Simulation summary

crystal	symmetry	case	functional	remark	result
In4CuPt2	R-3m	(11-20) face, 6.4-Å-thick slab	PBEsol	-	specific surface energy 0.99 J m⁻²
RuV2	P-3m1	(11-20) face, 8.4-Å-thick slab	PBEsol	-	electronic density of states near the Fermi level (within about 0.2 eV) 1.013 states/eV per atom
L12 Ru3Nb	-	silicon dopant on a ruthenium site, substituted fraction x = 1/24	HSE06	doubtful: it includes the strain energy of another functional's geometry	substitution energy -1.67 eV
Cs2PbZn2S4	C2/m	(010) surface, 4.0 Å film	HSE03+SOC	-	ionization energy 4.85 eV
Mo3TaSe8	Pm	arsenic dopant on a selenium site (site 7 of 8), dopant: As, 12.5%	r2SCAN+D3(BJ)	-	a-axis length 6.558 Å; b-axis lattice constant 3.344 Å; c-axis lattice parameter 11.63 Å; doped-site bond distance d_avg, averaged over the 3 nearest neighbours 2.542 Å; change in average atomic volume -1.246 %
SrRhAs	P63/mmc	neutral As interstitial, 24-atom cell, from the pure elements	HSE06	doubtful: it includes the strain energy of another functional's geometry	E_form -0.01 eV
NaFeSe2O8	C2/m	-	HLE16	-	largest local spin magnetic moment μ_spin 4.037 μ_B
GaCoRuGe	F-43m	-	r2SCAN	-	enthalpy of formation -0.14 eV per atom
ZnPt2CaSi	P4/nmm	neutral calcium-site vacancy, 30-site supercell, all Δμ = 0 relative to the elemental phases	r2SCAN	-	E_form 3.42 eV
Ni5Pt6Mn	P2/m	(001) face, 12.9-Å-thick slab	PBEsol	-	electronic density of states near the Fermi level (within about 0.2 eV) 1.538 states/eV per atom; spin polarization P close to the Fermi level -24.37 %; largest local spin magnetic moment μ_spin 3.338 μ_B
Pt4S2Se3Te3	-	sheet	SCAN+rVV10	-	theoretical largest eigenvalue gap in the neighborhood of the Fermi level 0.259 eV; theoretical energy separation between the highest filled and lowest empty states 0.259 eV
ordered Hf0.8Zr0.2SSe	Cm	2D sheet, 2 layers thick	MACE-MPA-0+D3(BJ) (machine-learned potential)	-	cleavage energy 0.44 J m⁻²